Simulation summary

PtNiGe (P4/nmm) was studied in GGA-PBEsol, where its E_f equals -0.42 eV atom⁻¹.
Within r2SCAN+SOC, ditantalum silicide (I4/mcm) is found to have an E_f of -0.63 eV atom⁻¹. In experiments on it, the formation enthalpy is -125.6 kJ/mol (298 K).
Ca2VO3 (P-3m1) was studied in RPA@r2SCAN (remark: not the ground state), where its E_f equals -2.78 eV atom⁻¹.
HfW2N (P4/nmm) was studied in TM (remark: doubtful: it includes the strain energy of another functional's geometry), where its E_f equals -0.87 eV atom⁻¹.